DFT results

Within r²SCAN shifted to the HSE06 gap, tetragonal CeAgNSe (P4/nmm) is found to have an ordinary refractive index at 589 nm of 4.16 and a n (E ∥ c, λ = 589 nm) of 4.50.
Within r²SCAN+rVV10, orthorhombic Bi$_3$Te$_4$ (Cmmm) is found to have a mean Bader atomic volume of bismuth of 27.9 Å3 and a mean Bader atomic volume of tellurium of 41.4 Å3.
Sc4IrAl (F-43m) was studied in r²SCAN, where its magnetic moment equals 0.06 μB/atom.
Within r²SCAN, cubic NaSrCmWO$_6$ (F$\bar{4}$3m) is found to have a volume per atom of 12.9 Å³/atom.
monoclinic Rb$_3$YTh$_2$Te$_6$ (C2/m) was studied in r²SCAN+rVV10, where its bandgap calculated with spin–orbit coupling (SOC) equals 0.00 eV.
cubic Zn$_4$TeSe$_3$ (P$\bar{4}$3m) was studied in r²SCAN+rVV10, where its shear modulus μ equals 28.3 GPa, its elastic modulus equals 73.8 GPa, its Poisson's ratio equals 0.30, its mass density equals 5.46 g cm⁻³, its B equals 63.1 GPa and its universal elastic anisotropy (A$_U$) equals 0.79.
monoclinic Tl$_2$EuCl$_8$ (P2/c) was studied in r²SCAN+rVV10, where its mean Bader atomic volume of thallium equals 18.9 Å3, its mean Bader atomic volume of europium equals 18.8 Å3 and its mean Bader atomic volume of chlorine equals 29.7 Å3.
Within HSE06, C12H20N6O8S2Zn (C2/m) is found to have a computed E$_{gap}$ of 3.00 eV.
Co3Ni4Ir (C2/m) was studied in r²SCAN, where its magnetic moment equals 1.14 μB/atom.
Within r²SCAN+U, tetragonal NiPdUO$_6$ (P4$_2$nm) is found to have an average electron effective mass of 4.80 m0.
cubic Pt$_7$In (Fm$\bar{3}$m) was studied in r²SCAN, where its mean Bader charge on platinum atoms equals -0.17 e and its mean Bader charge on indium atoms equals 1.16 e.
Within r²SCAN, tetragonal Sr$_2$MgAu$_3$Sn$_4$ (P$\bar{4}$m2) is found to have a real dielectric function ε$_1$(633 nm) of 2.5 and an imaginary part of the dielectric function at 633 nm of 15.
Within r²SCAN, monoclinic Zr$_5$S$_8$ (C2/m) is found to have a C$_{11}$ of 104 GPa, a C$_{12}$ of 42.8 GPa, a C$_{13}$ of 42.5 GPa, a C$_{22}$ of 135 GPa, a C$_{23}$ of 40.4 GPa and a C$_{33}$ of 139 GPa.
monoclinic RhPd$_2$Pt$_6$ (C2/m) was studied in r²SCAN, where its magnitude of m$_s$(Rh) with SOC equals 1.07 μ_B, its magnitude of m$_s$(Pd) with SOC equals 0.32 μ_B, its magnitude of m$_s$(Pt) with SOC equals 0.26 μ_B and its total spin moment (SOC included) equals 3.19 μB per formula unit.
Within r²SCAN, tetragonal Ca$_5$Mg$_4$ (I4/mmm) is found to have a maximum ρλ over the transport axes of 23.7 ×10⁻¹⁶ Ω m².
Within r²SCAN, hexagonal YPd$_3$Zn$_2$ (P6/mmm) is found to have an EFG V$_{zz}$ (Y) of 2.14 ×10²¹ V/m², an asymmetry parameter η of the Y EFG tensor of 0.00, an EFG V$_{zz}$ (Pd) of -9.21 ×10²¹ V/m², an asymmetry parameter η of the Pd EFG tensor of 0.25, an abs(C$_Q$) for Pd of 147 MHz and a position of the highest-frequency peak in the palladium NQR spectrum of 43.5 MHz.
tetragonal Fr$_2$CuBrCl$_6$ (I4/mmm) was studied in r²SCAN+rVV10, where its E_above_hull equals 0.0 meV atom⁻¹, its mass density equals 4.44 g cm⁻³ and its formation enthalpy with spin-orbit coupling equals -1.283 eV per atom.
Ba3Cu2Zn4 (P-6m2) was studied in r²SCAN, where its ħω_p equals 3.73 eV, its rms band velocity at the Fermi level equals 5.17 ×10⁵ m/s, its resistivity–mean free path product (ρλ) equals 20.4 ×10⁻¹⁶ Ω m², its min. plasma freq. equals 2.84 eV, its ω$_p$,max equals 4.11 eV and its ρλ product along the best axis equals 17.1 ×10⁻¹⁶ Ω m².
Within HSE06, monoclinic K$_2$Ni$_2$TeO$_6$ (C2/m) is found to have a computed smallest direct band-gap energy E$_g$,dir of 4.19 eV and a bandgap calculated with spin–orbit coupling (SOC) of 4.19 eV.
monoclinic PON (Cc) was studied in r²SCAN, where its E_above_hull equals 0.0 meV atom⁻¹, its energy of cohesion equals 4.95 eV per atom and its mass density equals 2.69 g cm⁻³.
Within r²SCAN, Ba2InF8 (C2/m) is found to have a band gap pressure coefficient of -50.4 meV/GPa, a computed volumetric deformation potential of the energy gap of 2.44 eV, a computed slope of the minimum direct gap vs. ln(V/V$_0$) of 2.71 eV, a d ln M/d ln V of 0.03 and a B of 48.4 GPa.
monoclinic C$_4$H$_{12}$N$_2$NiO$_6$S$_2$ (P2$_1$/c) was studied in r²SCAN+rVV10, where its E_above_hull equals 166 meV atom⁻¹, its energy of cohesion equals 4.21 eV per atom and its mass density equals 2.19 g cm⁻³.
Within r²SCAN, orthorhombic La$_4$Ni$_3$Si (Pmm2) is found to have a real dielectric function ε$_1$(633 nm) of 1.2 and an imaginary part of the dielectric function at 633 nm of 22.
Within r²SCAN, CaSc2Zn3 (P4/mmm) is found to have an abs(C$_Q$) for Sc of 6.07 MHz and a position of the highest-frequency peak in the scandium NQR spectrum of 1.30 MHz.
Within r²SCAN, hexagonal TiNi$_7$ (P$\bar{6}$m2) is found to have a real dielectric function ε$_1$(633 nm) of -2.9 and an imaginary part of the dielectric function at 633 nm of 26.
Within r²SCAN, tetragonal Ca$_2$Ag$_3$Zn$_4$In (P$\bar{4}$m2) is found to have an In 5p orbital occupancy per atom of 3.2 and an occupied In 5p band center relative to the Fermi level of -2.72 eV.
rhombohedral PbBi$_6$Te$_{10}$ (R$\bar{3}$m) was studied in HSE06, where its computed smallest direct band-gap energy E$_g$,dir equals 0.84 eV, its bandgap calculated with spin–orbit coupling (SOC) equals 0.10 eV and its computed direct gap E$_g$,dir with spin-orbit coupling included equals 0.10 eV.
Within r²SCAN, orthorhombic Mg$_8$Ir$_2$Bi$_3$ (Cmmm) is found to have a maximum ρλ over the transport axes of 45.3 ×10⁻¹⁶ Ω m².
rhombohedral CsYTe$_2$ (R$\bar{3}$m) was studied in r²SCAN+rVV10, where its C$_{11}$ equals 54.6 GPa, its C$_{12}$ equals 15.4 GPa, its C$_{13}$ equals 20.4 GPa, its C$_{33}$ equals 58.8 GPa, its C$_{44}$ equals 21.7 GPa and its C$_{14}$ equals 9.5 GPa.
Within r²SCAN+rVV10 shifted to the HSE06 gap, monoclinic C$_6$H$_4$Cl$_8$N$_2$P$_4$ (P2$_1$/c) is found to have a long-wavelength index of refraction of 1.85, an ε$_{inf}$ of 3.44, a refractive index at a wavelength of 589 nm of 1.90, a long-wavelength birefringence of 0.105, a Δn at 589 nm of 0.111 and a V-number of 25.
hexagonal BaMn$_2$Al$_9$ (P6/mmm) was studied in r²SCAN, where its Fermi-level DOS projected onto Ba 5d orbitals (per eV per Ba atom) equals 0.19, its Fermi-level DOS projected onto Mn 3d orbitals (per eV per Mn atom) equals 0.50 and its Fermi-level DOS projected onto Al 3p orbitals (per eV per Al atom) equals 0.17.
Within r²SCAN, orthorhombic Ba$_2$Zn$_2$F$_9$ (Pnma) is found to have a N(E$_F$) of 0.28 per eV per atom.